Computed values

Compound, Symmetry, Functional, Remark, Result
CdMgGe2P3As, #1, r²SCAN, -, volume per atom 22.9 Å^3/atom
In2AuNi2Co, #115, r²SCAN, not the ground state, E_form 0.06 eV/atom